When Ta3V3CN2 [P3m1] is calculated with PET-OMAD-S (machine-learned potential), the mean atomic volume is 11.9 Å3/atom.
When CaGa6 [P4/mmm] is calculated with BLYP, the density of electronic states g(E) within roughly 0.2 eV on either side of the Fermi level is 0.316 states/eV per atom.
When Ba₄Ca₄Ga₃Sn [P1] is calculated with GGA-PBEsol, the longitudinal wave speed c_L in a polycrystal is 3.043 km/s, the polycrystalline transverse sound velocity is 1.745 km/s and the Debye temperature (elastic) is 177.1 K.
We ran GGA-PBEsol on ScAgSSe [R-3m] and found that its mean atomic volume is 20.3 Å3/atom.
When In₂TiH₆ [C2/m] is calculated with LDA, the density of electronic states g(E) within roughly 0.2 eV on either side of the Fermi level is 0.307 states/eV per atom.
When ZnIr2Ga [Fm-3m] is calculated with AM05, the wavenumber of the lowest-lying optical phonon at the Brillouin zone centre (negative if imaginary) is 140.0 cm⁻¹.
We ran LDA on CdI2-type SnSe₂ (uniaxial strain ∥ [11-20]: +3%) and found that its total energy per atom referenced to zero strain is 6.050 meV per atom and its axial stress under uniaxial loading (tensile positive) is 2.539 GPa.
When tetragonal YSi₂ (uniaxial strain ∥ [100]: -3%) is calculated with r2SCAN+D3(BJ)-ATM+SOC, the density of electronic states g(E) within roughly 0.2 eV on either side of the Fermi level is 0.357 states/eV per atom and the axial stress under uniaxial loading (tensile positive) is -2.282 GPa.